compound  symmetry  theory  magnetic moment [μ_B/atom]
calcium chromium oxide (CaCr2O4)  Pnma  r²SCAN  0.00
cerium zirconium oxide (Ce3Zr5O16)  C222  r2SCANh  0.00
Ca3CdTi8F40  Cm  PBE0  0.00
Sr4Zn3Ga intermetallic  Pmm2  r²SCAN  0.09